First-principles data

Within rev-vdW-DF2, the surface reaction NH₃* + Br* → NH₂* + HBr* on an Mo/Si-terminated tetragonal MoSi₂(110) slab (remark: not checked against measurements) is found to have a ΔE_rxn (species adsorbed separately) of 1.33 eV.
the reaction SiH3Cl* → SiH2Cl* + H* on Si-terminated MnP-type RhSi(011) (axes b < a < c) precovered with 8.8 Cl per nm² (1.58 nm² cell) was studied in r2SCAN+rVV10//rev-vdW-DF2 (remark: not checked against measurements; the layer rearranges into a higher form than its reference, and a lower one may exist; an adsorbed state may be short-lived), where its ΔE_rxn (species adsorbed separately) equals -0.96 eV.
The etch step (*Ge)(*GeH)2GeI + I2(g) → (*Ge)(*GeH)GeI2 + *GeHI (I2 breaking the Ge-Ge chain bond) on Ge(110), with one H on each top Ge atom (1.36 nm² cell) was studied in RPBE//r2SCAN+rVV10 (remark: not checked against measurements), where its best-site reaction energy, ΔE_r, with the separated reactants as the zero of energy equals 1.99 eV.
The reaction Ti-O + HCl → Ti-Cl + H-O of one molecule with one Ti-O bond in amorphous-phase TiO₂ (scission of a representative 1.92 Å bond, with 6 O around the attacked titanium and 3 Ti around the leaving oxygen, whose other bonds lie 102° and 160° from it) was studied in r2SCAN+rVV10 (remark: this method missed its lab check on reaction energies; a learned potential made the glass; other bonds change too; the search is unsure in glasses with a metal; the molecule splits at another bond first; the attacked bond doesn't fully break), where its product-state energy with the free molecule plus empty glass as the zero of energy (negative = more stable) equals 1.13 eV.